Simulation summary

SevenNet-0+D3(BJ) (machine-learned potential) gives a neutral cadmium interstitial in Cd3S2Se [P3m1, No. 156] (36 atoms per supercell, pure elements as reference) a defect formation energy of 1.09 eV. LDA predicts that the neutral boron vacancy in B2CoFe3 [Fmm2, No. 42] (+1.6% biaxial strain in the (010) plane ({110} in the parent tetragonal cell), 24-atom supercell, referenced to the pure elements) has a defect formation energy of 1.86 eV. PET-MAD-S 1.6 (machine-learned potential) predicts that the neutral zinc vacancy (next to 3 Se and 1 Te) in Hg3SeTe4Zn2 [Cm, No. 8] (30 atoms per supercell, pure elements as reference) has a defect formation energy of 1.86 eV. r²SCAN gives the neutral tellurium vacancy (site 1 of 6) in CdTe6Zn5 [P1, No. 1] (24 atoms per supercell, pure elements as reference) a defect formation energy of 3.35 eV. GGA-PBE gives the neutral silver vacancy (site 2 of 2) in Ag4CdO4Sr [C2, No. 5] (30 atoms per supercell, pure elements as reference) a defect formation energy of 0.79 eV. LDA gives a neutral lattice vacancy in t-tellurium (27 atoms per supercell, pure elements as reference) (remark: doubtful: it includes the strain energy of another functional's geometry) a defect formation energy of 0.81 eV. In experiments on Te (P3121), the vacancy formation energy is 0.8 eV (single crystal, approximate, from quenched-in acceptor concentration attributed to vacancies, quenching). RPBE predicts that a neutral Sn vacancy (site 3 of 3) in SnSiC2 [P3m1] (36-atom cell, from the pure elements) (remark: doubtful: it includes the strain energy of another functional's geometry) has a defect formation energy of 5.22 eV. r²SCAN gives a neutral N vacancy (site 4 of 6) in GaAlB4N6 [Cm] (36-atom cell, from the pure elements) a defect formation energy of 4.84 eV.